DFT results

Compound, Symmetry, Theory, Result
MgAs2O4, P4_2/mbc, r2SCAN with spin–orbit coupling, valence spin splitting 0.00 meV; valence spin splitting coefficient α 0.00 eV Å; conduction spin splitting 0.00 meV; conduction spin splitting coefficient α 0.00 eV Å
C8H16O5Sn, C2/c, r2SCAN with spin–orbit coupling, valence spin splitting 0.00 meV; valence spin splitting coefficient α 0.00 eV Å; conduction spin splitting 0.00 meV; conduction spin splitting coefficient α 0.00 eV Å
BSeS, P-1, r2SCAN with spin–orbit coupling, valence spin splitting 0.00 meV; valence spin splitting coefficient α 0.00 eV Å; conduction spin splitting 0.00 meV; conduction spin splitting coefficient α 0.00 eV Å
C17H14CuN5S, P-1, r2SCAN with spin–orbit coupling, valence spin splitting 0.00 meV; valence spin splitting coefficient α 0.00 eV Å; conduction spin splitting 0.00 meV; conduction spin splitting coefficient α 0.00 eV Å
FeB2, Pnma, r2SCAN with spin–orbit coupling, valence spin splitting 0.00 meV; valence spin splitting coefficient α 0.00 eV Å; conduction spin splitting 0.00 meV; conduction spin splitting coefficient α 0.00 eV Å
Mg3Nb2O8 (magnesium niobium oxide), Cmce, r2SCAN with spin–orbit coupling, valence spin splitting 0.00 meV; valence spin splitting coefficient α 0.00 eV Å; conduction spin splitting 0.00 meV; conduction spin splitting coefficient α 0.00 eV Å
aluminum thiophosphate (AlPS4), P-42c, r2SCAN with spin–orbit coupling, valence spin splitting 0.00 meV; conduction spin splitting 0.00 meV
YNbO4, I41/amd, r2SCAN with spin–orbit coupling, valence spin splitting 0.00 meV; valence spin splitting coefficient α 0.00 eV Å; conduction spin splitting 0.00 meV; conduction spin splitting coefficient α 0.00 eV Å
AgB3O5, Pna2_1, r2SCAN with spin–orbit coupling, valence spin splitting 0.00 meV; conduction spin splitting 0.00 meV
Sr3SbN, P63/mmc, r2SCAN with spin–orbit coupling, valence spin splitting 0.00 meV; valence spin splitting coefficient α 0.00 eV Å; conduction spin splitting 0.00 meV; conduction spin splitting coefficient α 0.00 eV Å
CsAg2CuS2 (cesium silver copper sulfide), C2/m, r2SCAN with spin–orbit coupling, valence spin splitting 0.00 meV; valence spin splitting coefficient α 0.00 eV Å; conduction spin splitting 0.00 meV; conduction spin splitting coefficient α 0.00 eV Å
AuS2Cl2, P-1, r2SCAN with spin–orbit coupling, valence spin splitting 0.00 meV; valence spin splitting coefficient α 0.00 eV Å; conduction spin splitting 0.00 meV; conduction spin splitting coefficient α 0.00 eV Å